Co2 Ga3 Mn5 V2 (I4mm) / DFT-r2SCAN / energy of formation -0.29 eV per atom
Ag1 Au1 Ca2 O12 Ti4 (P4₂/nmc) / r²SCAN with the gap of HSE06, with independent particles / film's extinction coefficient k at 633 nm 0.07 / film's refractive index n at 633 nm 2.60
Cr1 Ir2 O12 V3 (Imm2) / r²SCAN+U / shear modulus 55 GPa / Young's modulus 141 GPa
Ge1 K4 Ru1 (P4/nmm) / DFT-r2SCAN / volume 51.9 Å³ per atom
Ag2 Be1 S4 Si1 (I-4), carriers: holes, per-atom: 0.1 / DFT-r2SCAN / logarithmic mean energy of the phonons that couple with 0.1 holes per atom in r2SCAN 12.9 meV
Na2VTe2 (R-3m) / Meep, on r²SCAN with the gap of HSE06 / wire-grid extinction ratio at 193 nm 29.3 dB / wire-grid transmittance at 193 nm 27 %
LiTaCoIn (F-43m) / r²SCAN+rVV10 / volume 14.1 Å³ per atom
Si1 Te1 Ti1 (P4/nmm), spin-orbit: if heavy / the Boltzmann equation for a metal (r²SCAN, scaled by Ziman's formula, with PBEsol's spin-orbit correction) / phonon-limited resistivity at 77 K by Ziman's formula in r2SCAN, with any correction for spin-orbit coupling 2.18 μΩ cm
P4Se3 (P21/m) / r²SCAN+rVV10 / shear modulus 7 GPa / Young's modulus 16 GPa
Rb2Tl2PdSn2Te9 (Fmmm) / DFT-HSE06 / theoretical band gap 0.58 eV
rock-salt lead monoselenide / DFT-HSE06 / density-of-states mass of the holes in HSE06 0.16 mₑ / complexity factor of the holes in HSE06 3.0 / hole mass in HSE06, in the lightest direction 0.07 mₑ / hole mass in HSE06, in the heaviest direction 0.07 mₑ / least vertical distance from the holes' band to the next, near its edge, in HSE06 1.58 eV / assured complexity factor of the holes in HSE06 3.0
Ir1 Sb2 Ta9 (P-3c1) / r²SCAN+rVV10 / density 16.08 g/cm³ / energy above competing phases 64 meV/atom / cohesive energy 7.59 eV/atom / states at Fermi level 0.60 per eV per atom
Cu6 P12 S1 Si6 Sn4(100) surface (I-43m) / DFT-r2SCAN / surface energy 0.96 J/m²
O4 Si1 V2 (Fd-3m), temperature: 300 / r²SCAN+U / share of the heat-carrying phonons' scattering that is by four-phonon collisions at 300 K by the Boltzmann equation in r2SCAN+U 7.6 % / free path beyond which half of the heat is carried at 300 K by the Boltzmann equation in r2SCAN+U 89.4 nm
KGeH₃ (germylpotassium) (Pnma) / DFT-r2SCAN / volume 16.7 Å³ per atom
antifluorite dilithium oxide, element: O / harmonic phonons in HSE06 (as a correction to r²SCAN's) / root-mean-square displacement of O along one axis at 0 K by HSE06 0.055 Å / root-mean-square displacement of O along one axis at 298 K by HSE06 0.073 Å